r²SCAN+rVV10 gives AlC2O3 (space group C2/m) a lowest optical vibration at Γ of 146 cm⁻¹ and a highest vibration at Γ, with the longitudinal shift of 1833 cm⁻¹.
GGA-PBE gives the strontium tantalum hydride SrTaH3 (space group Pm-3m, cubic) a formation energy of 0.03 eV per atom.
phonons alone in PBEsol, at 300 K predicts that Al (space group P-3m1, trigonal) has a mean free path of electrons at 300 K of 18.9 nm.
r2SCAN meta-GGA predicts that KNa2Cu3P2 (space group R-3m) (temperature: 300, doping: 20) has a conductivity mass with 10²⁰ electrons per cm³ at 300 K of 0.33 mₑ, a complexity factor with 10²⁰ electrons per cm³ at 300 K of 7.7, a peak power factor with electrons at 300 K for 10 fs along the best axis of 26.1 μW/(cm K²), a conductivity mass with 10²⁰ holes per cm³ at 300 K of 0.61 mₑ, a complexity factor with 10²⁰ holes per cm³ at 300 K of 2.1 and a peak power factor with holes at 300 K for 10 fs along the best axis of 9.0 μW/(cm K²).
r²SCAN+rVV10 predicts that Be2P2S6 (space group C2/m) has a net magnetic moment of 0.00 μB per atom.
r2SCAN meta-GGA gives NiAs-type PtSb (space group P63/mmc) a share of sunlight that a flat surface absorbs of 29 %, a plasmonic quality −ε1/ε2 at 633 nm of 0.79, a reflectance at 633 nm of 70 % and a transmittance of daylight through a film 10 nm thick of 25 %.
r2SCAN meta-GGA gives Ga2Si2O7 (space group P-1, triclinic) (remark: without LO-TO splitting) a highest zone-center phonon frequency of 1160 cm⁻¹.
Experiment gives WOBr3 (phase not stated) a density of 5.87 g/cm³. r2SCAN meta-GGA predicts that WOBr3 (space group Immm, orthorhombic) has a density of 5.41 g/cm³, an energy above competing phases of -9 meV/atom and a cohesive energy of 4.05 eV/atom.
r2SCAN meta-GGA gives the barium iridium gallium germanide BaIrGaGe2 (space group Imm2, orthorhombic) a net magnetic moment of 0.00 μB per atom.
r2SCAN meta-GGA gives WCsAsO6 (space group P3, trigonal) a density of 5.37 g/cm³, an energy above competing phases of 94 meV/atom and a cohesive energy of 5.07 eV/atom.
r2SCAN meta-GGA predicts that jervisite (ScNaSi2O6) has a density of 3.21 g/cm³, an energy above competing phases of -32 meV/atom and a cohesive energy of 6.31 eV/atom.
r2SCAN meta-GGA predicts that the lithium scandium oxide LiScO2 (space group I41/amd, tetragonal) has an electronic permittivity of 3.94, a lowest optical vibration of 150 cm⁻¹, a highest vibration at Γ, with the longitudinal shift of 768 cm⁻¹ and a frequency of Li in step with its own copies of 347 cm⁻¹.
r²SCAN+rVV10 gives the zirconium telluride ZrTe5 (space group Cmcm, orthorhombic) a plasmonic quality −ε1/ε2 at 633 nm of 0.00, a reflectance at 633 nm of 47 %, a transmittance of daylight through a film 10 nm thick of 47 %, a contrast of the reflectance between polarisations at 633 nm of 27 points, a mean ε2 of the transitions between bands from 800 to 2500 nm of 30.7 and a mean absorption of a small sphere in water from 700 to 1350 nm of 3.6 μm² per μm³.
r²SCAN+rVV10 predicts that the lanthanum indium iodide LaIn2I5 (space group Amm2, orthorhombic) has a density-of-states mass of the electrons of 3.87 mₑ, an electron mass in the lightest direction of 3.16 mₑ, an electrons' distance to the next band at their edge of 0.19 eV, a density-of-states mass of the holes of 1.55 mₑ, a hole mass in the lightest direction of 0.32 mₑ and a holes' distance to the next band at their edge of 0.18 eV.
r2SCAN meta-GGA gives Ti2WCo9 (space group R3m) a root-mean-square Fermi velocity of 1.97 10⁵ m/s and an excess of the majority spin's squared plasma frequency over the minority's of -1.2 eV².
r2SCAN meta-GGA predicts that double perovskite NbInBa2O6 has an electronic permittivity by r2SCAN of 4.53.